crystal & symmetry & system & method & result & experiment \\
\hline
Zr$_{2}$AlN MAX phase & - & $\mathrm{C_{N}}$ defect, 1/8 substitution & DFT (PBE) & DOS within ~0.4 eV of E$_{F}$ 0.379 states/eV per atom & - \\
cubic MnFeNi$_{6}$ & Fm$\bar{3}$m & - & DFT (r2SCAN) & DOS within ~0.4 eV of E$_{F}$ 0.516 states/eV per atom; spin polarization P close to the Fermi level -42.38 %; largest atomic spin magnetic moment 3.521 Bohr magnetons & - \\
trigonal Ge$_{2}$SbGaTe$_{5}$ & P3m1 & - & DFT (LDA) & DOS within ~0.4 eV of E$_{F}$ 0.339 states/eV per atom & - \\
tetragonal Mn$_{3}$PtNi$_{8}$ & P4/mmm & - & DFT (PBEsol) & DOS within ~0.4 eV of E$_{F}$ 1.030 states/eV per atom; spin polarization P close to the Fermi level -2.25 %; largest atomic spin magnetic moment 3.296 Bohr magnetons & - \\
orthorhombic Li$_{3}$Au$_{2}$F$_{5}$ & Immm & - & DFT (PBEsol) & DOS within ~0.4 eV of E$_{F}$ 0.243 states/eV per atom & - \\
TaCr2 & Fd-3m & Ti substituting for Ta, 25% Ti & DFT (PBEsol) & DOS within ~0.4 eV of E$_{F}$ 0.820 states/eV per atom & - \\
orthorhombic CoNiSi & Pmn2$_{1}$ & - & DFT (r2SCAN) & DOS within ~0.4 eV of E$_{F}$ 0.725 states/eV per atom & - \\
orthorhombic Ba$_{2}$CuO$_{3}$ & Immm & $\mathrm{Va_{O}}^{0}$ defect (next to 2 Cu), 30 atoms per supercell & DFT (PBEsol) & DOS within ~0.4 eV of E$_{F}$ 0.139 states/eV per atom & - \\
hexagonal LuTe & P6$_{3}$/mmc & $\mathrm{I_{Te}}$ defect, doped with 5.56% iodine & DFT (PBEsol) & DOS within ~0.4 eV of E$_{F}$ 0.673 states/eV per atom & - \\
hexagonal CuS & - & $\mathrm{Va_{S}}^{0}$ defect (5-fold site), 36 atoms per supercell & DFT (PBE) & DOS within ~0.4 eV of E$_{F}$ 0.377 states/eV per atom & - \\
rhombohedral Ga$_{4}$C & R$\bar{3}$m & $\mathrm{Va_{C}}^{0}$ defect (4-fold site), 30 atoms per supercell & DFT (PBE) & DOS within ~0.4 eV of E$_{F}$ 0.267 states/eV per atom & - \\
cubic PdSe$_{2}$ & - & $\mathrm{P_{Se}}$ defect, 1/16 substitution & DFT (PBEsol) & DOS within ~0.4 eV of E$_{F}$ 0.556 states/eV per atom & - \\
triclinic Zr$_{3}$CN$_{2}$ & P$\bar{1}$ & $\mathrm{S_{N}}$ defect (site 1 of 3), 1/8 substitution & TPSS & DOS within ~0.4 eV of E$_{F}$ 0.286 states/eV per atom & - \\
Cs4Au7Sn2 & R-3m & Li substituting for Au (6-fold site), 1 in 14 & DFT (PBEsol) & DOS within ~0.4 eV of E$_{F}$ 0.260 states/eV per atom & - \\
ThCr2Si2-type LaCo$_{2}$P$_{2}$ & - & $\mathrm{Cl_{P}}$ defect, doped with 10% chlorine & DFT (PBEsol) & DOS within ~0.4 eV of E$_{F}$ 0.794 states/eV per atom & - \\
tetragonal Sr$_{5}$CaNb$_{2}$O$_{8}$ & I4/mmm & - & DFT (PBE) & DOS within ~0.4 eV of E$_{F}$ 0.462 states/eV per atom & - \\
monoclinic CoNi$_{3}$Si$_{4}$ & Pm & $\mathrm{Va_{Ni}}^{0}$ defect (site 1 of 3), 32 atoms per supercell & DFT (r2SCAN) & DOS within ~0.4 eV of E$_{F}$ 0.266 states/eV per atom & - \\
cubic Sc$_{4}$C$_{3}$N & Pm$\bar{3}$m & - & DFT (PBE) & DOS within ~0.4 eV of E$_{F}$ 0.600 states/eV per atom; G$_{Hill}$ 89.79 GPa; Hill-averaged Young's modulus 227.4 GPa; frequency of the highest optical mode at Γ in the computed cell 482.9 cm-1; E$_{mix}$ (ref. ScN and ScC, both Fm$\bar{3}$m) 25.45 meV per atom; Poisson's ratio (Voigt–Reuss–Hill average) 0.266 & - \\
cubic GaNi$_{2}$Al & Fm$\bar{3}$m & $\mathrm{Al_{Ni}}^{0}$ defect, 32 atoms per supercell & DFT (PBE) & DOS within ~0.4 eV of E$_{F}$ 0.393 states/eV per atom & - \\
tetragonal RhCuAl$_{4}$ & I422 & - & DFT (PBE) & DOS within ~0.4 eV of E$_{F}$ 0.424 states/eV per atom & - \\
tetragonal SrIr$_{2}$ & I4$_{1}$/amd & $\mathrm{La_{Sr}}$ defect, 12.5% La doping, -1% biaxial strain in the (001) plane & DFT (PBEsol) & DOS within ~0.4 eV of E$_{F}$ 0.891 states/eV per atom & - \\
monoclinic W$_{3}$MoTe$_{8}$ & Pm & $\mathrm{Sb_{Te}}$ defect (site 8 of 8), 1/16 substitution & PBE+D3(BJ) & DOS within ~0.4 eV of E$_{F}$ 0.306 states/eV per atom & - \\
rhombohedral Zr$_{3}$O & R$\bar{3}$c & $\mathrm{C_{O}}$ defect, 1/8 substitution & DFT (PBE) & DOS within ~0.4 eV of E$_{F}$ 0.659 states/eV per atom & - \\
face-centered cubic Ir & - & $\mathrm{C_{i}}^{0}$ defect, 27 atoms per supercell & DFT (r2SCAN) & DOS within ~0.4 eV of E$_{F}$ 0.887 states/eV per atom & - \\
δ-MoN & P63mc & V substituting for Mo (site 2 of 2), 1 in 16 & DFT (PBEsol) & DOS within ~0.4 eV of E$_{F}$ 0.423 states/eV per atom & - \\
trigonal Nb$_{2}$C & P$\bar{3}$m1 & $\mathrm{S_{C}}$ defect, doped with 25% sulfur & DFT (PBEsol) & DOS within ~0.4 eV of E$_{F}$ 0.529 states/eV per atom & - \\
tetragonal LiRhAl$_{2}$ & I4/mmm & (001) biaxial strain, ε$_{∥}$ = +2% & DFT (PBEsol) & DOS within ~0.4 eV of E$_{F}$ 0.374 states/eV per atom & - \\
orthorhombic Ti$_{2}$GaAl & Cmmm & $\mathrm{Va_{Ga}}^{0}$ defect, +0.75% biaxial strain in the (100) plane ({100} in the parent tetragonal cell), 32-atom supercell & DFT (PBEsol) & DOS within ~0.4 eV of E$_{F}$ 0.869 states/eV per atom & - \\
Co3NiSi4 & R3 & Au substituting for Ni, 1 in 4 & DFT (PBE) & DOS within ~0.4 eV of E$_{F}$ 0.372 states/eV per atom & - \\
tetragonal Ba$_{5}$Si$_{3}$ & P4/ncc & - & vdW-DF-cx & DOS within ~0.4 eV of E$_{F}$ 0.588 states/eV per atom & - \\
monoclinic Zr$_{2}$Nb$_{3}$SiCN$_{3}$ & Cm & - & DFT (r2SCAN) & DOS within ~0.4 eV of E$_{F}$ 0.353 states/eV per atom & - \\
CrN & I4/mmm & - & DFT (PBEsol) & DOS within ~0.4 eV of E$_{F}$ 0.632 states/eV per atom; largest atomic spin magnetic moment 2.133 Bohr magnetons & CrN (phase not stated): ordered moment = 2.36 μB (for Cr, 4.2 K, low-temperature distorted phase, neutron diffraction) \\